Formula & Symmetry & Case & Functional & Electron work function [eV] \\
\hline
intermetallic Nb$_2$W$_6$Mo$_3$ (100) surface & C2/m, #12 & 14.2 Å slab & r²SCAN+SOC & 4.2 \\
BaAl2Ge2 & I4/mmm & (100) surface, 4.3 Å film & DFT-LDA & 4.1 \\